[r2SCAN] In3Ga5P7As [Pmm2], neutral In-on-P antisite (site 1 of 7), 32-atom cell, from the pure elements (remark: doubtful): formation energy = 2.84 eV
[HSE06] TiPdIn [P-62m] (remark: doubtful): net magnetic moment = 0.26 μB/atom
[HSE06] KF [Pm-3m], (110) surface, 9.0 Å film: mean distance to the nearest neighbour = 2.750 Å, distance between the film's outermost nuclei = 6.791 Å, shortest distance between two atoms = 2.744 Å
[PBEsol] Ti2PdAl8 [P4/mmm], neutral antisite Ti on the Pd sublattice (Ti_Pd), relative to the pure elements, supercell of 44 atoms (remark: doubtful): formation energy = 2.76 eV